First-principles data

We ran LAK on Al1 Ga3 N3 P1 (space group Pm, no. 6) (remark: doubtful: it includes the strain energy of another functional's geometry) and found that its E<sub>mix</sub> (ref. Ga<sub>3</sub>AlN<sub>4</sub> and Ga<sub>3</sub>AlP<sub>4</sub>, both Pmm2) is 182.8 meV per atom.